DFT results

Ta5W3 (Im-3m) by r²SCAN => DOS within ~0.4 eV of E_F 0.898 states/eV per atom
In3N2As (Cm), neutral In vacancy (site 4 of 6), 36-atom cell by r²SCAN => DOS within ~0.4 eV of E_F 0.246 states/eV per atom
Pt₂SSe₃ (P3m1, trigonal), Br substituting for Se (BrSe) (site 1 of 3), 16.7% Br-doped by rev-vdW-DF2 => DOS within ~0.4 eV of E_F 0.378 states/eV per atom
Rh₂CuAl (P4/mmm, tetragonal), neutral Al on the Rh site (AlRh), 32-atom host supercell by GGA-PBEsol => DOS within ~0.4 eV of E_F 0.683 states/eV per atom
Pt5SnSb (P4/mmm) by LAK => DOS within ~0.4 eV of E_F 0.341 states/eV per atom
Pd₂Sn₄Sb (R3̄m, rhombohedral) by optB88-vdW => DOS within ~0.4 eV of E_F 0.478 states/eV per atom
ScHf₅N₅ (P1̄, triclinic), Se substituting for N (SeN) (site 1 of 3), 1/15 substitution by r²SCAN+SOC => DOS within ~0.4 eV of E_F 0.320 states/eV per atom
Hf₃Ir₅B₂ (P4/mbm, tetragonal) by v2-sregTM => DOS within ~0.4 eV of E_F 0.309 states/eV per atom
Ca₂ScAg₃ (P4/mmm, tetragonal), Cd substituting for Ag (CdAg) (14-fold site), 1/12 substitution by MS-PBEl => DOS within ~0.4 eV of E_F 0.693 states/eV per atom
Ti6PtAu (Pm-3) by HISS => DOS within ~0.4 eV of E_F 0.732 states/eV per atom
Nb₈AsP₇ (Cmm2, orthorhombic), neutral As on the P site (AsP) (site 4 of 4), 32-atom host supercell by r²SCAN => DOS within ~0.4 eV of E_F 0.241 states/eV per atom
Sc₄AsSb₂Bi (P2/m, monoclinic) by GGA-PBEsol => DOS within ~0.4 eV of E_F 0.223 states/eV per atom
CaSi2 (I41/amd), Cd substituting for Ca, 1 in 18 by r²SCAN+D3(BJ)-ATM => DOS within ~0.4 eV of E_F 0.274 states/eV per atom
La₂Rh₃Co₂B₄ (Fmmm, orthorhombic), neutral B on the Co site (BCo), 33-atom host supercell by vdW-DF-cx => DOS within ~0.4 eV of E_F 0.396 states/eV per atom
Sr₂Cu₄AlGe₃ (P4̄m2, tetragonal) by optB88-vdW => DOS within ~0.4 eV of E_F 0.416 states/eV per atom
Sn₃Ge₇Si₆ (Cm, monoclinic) by EV93 => DOS within ~0.4 eV of E_F 0.038 states/eV per atom
Hf₃Zr₃NiBi₂ (P31m, trigonal), neutral Zr vacancy (VZr), 27-atom host supercell by GGA-PBEsol => DOS within ~0.4 eV of E_F 0.866 states/eV per atom
Ba2MnN4 (Fmmm) by N12 (remark: doubtful) => DOS within ~0.4 eV of E_F 1.033 states/eV per atom, spin polarization near the Fermi level 6.44 %, largest local magnetic moment (spin contribution) 1.287 Bohr magnetons
CrPt₄Ni₃ (C2/m, monoclinic), Li substituting for Ni (LiNi) (next to 4 Ni and 8 Pt), 1/12 substitution by r²SCAN => DOS within ~0.4 eV of E_F 0.897 states/eV per atom, spin polarization near the Fermi level -21.08 %, net magnetic moment of the simulation cell (spin only) 24.23 Bohr magnetons, largest local magnetic moment (spin contribution) 2.886 Bohr magnetons
Ti₃MoC₃N (R3m, rhombohedral), B substituting for C (BC) (site 1 of 3), 1/12 substitution by GGA-PBEsol => DOS within ~0.4 eV of E_F 0.354 states/eV per atom
Pd3Ni5Ge4 (Pm), Pt substituting for Pd (site 1 of 3), 1 in 6 by GGA-PBEsol => DOS within ~0.4 eV of E_F 0.496 states/eV per atom
BaMg₂AuSi (I4mm, tetragonal) by GGA-PBEsol => DOS within ~0.4 eV of E_F 0.425 states/eV per atom
alpha-FeSi₂, Be substituting for Fe (BeFe), 1/8 substitution by BEEF-vdW => DOS within ~0.4 eV of E_F 0.423 states/eV per atom
MoGeO₄ (I4₁md, tetragonal), neutral Ge on the Mo site (GeMo), 24-atom host supercell by r²SCAN => DOS within ~0.4 eV of E_F 0.151 states/eV per atom, spin polarization near the Fermi level 97.26 %, net magnetic moment of the simulation cell (spin only) 6 Bohr magnetons, largest local magnetic moment (spin contribution) 1.349 Bohr magnetons
KTi₂F₇ (Cmmm, orthorhombic), neutral F vacancy (VF) (site 1 of 3), 30-atom host supercell by LDA => DOS within ~0.4 eV of E_F 0.439 states/eV per atom, spin polarization near the Fermi level 94.78 %, net magnetic moment of the simulation cell (spin only) 7 Bohr magnetons, largest local magnetic moment (spin contribution) 1.176 Bohr magnetons
NbIr (Pmma) by OFR2 => DOS within ~0.4 eV of E_F 0.861 states/eV per atom
In₆GaTe₄Se₃ (Cm, monoclinic), neutral In vacancy (VIn) (site 3 of 6), 42-atom host supercell by HSE => DOS within ~0.4 eV of E_F 0.308 states/eV per atom
Sc₃AgAl₃Ge₂ (P31m, trigonal), neutral Al vacancy (VAl), 27-atom host supercell by HSE => DOS within ~0.4 eV of E_F 0.374 states/eV per atom
SrPt2Cd4 (P42/mnm) by HSE => DOS within ~0.4 eV of E_F 0.313 states/eV per atom
Hf8C5N3 (R-3m), neutral C vacancy (site 1 of 3), 32-atom cell by r²SCAN => DOS within ~0.4 eV of E_F 0.218 states/eV per atom
Ti₅Co₆Cu (C2/m, monoclinic), neutral Co vacancy (VCo) (14-fold site), 24-atom host supercell by GGA-PBEsol => DOS within ~0.4 eV of E_F 0.854 states/eV per atom
Ag₂Co₆CuIrAl₆ (I4mm, tetragonal) by r²SCAN => DOS within ~0.4 eV of E_F 0.411 states/eV per atom, spin polarization near the Fermi level -25.14 %, largest local magnetic moment (spin contribution) 1.938 Bohr magnetons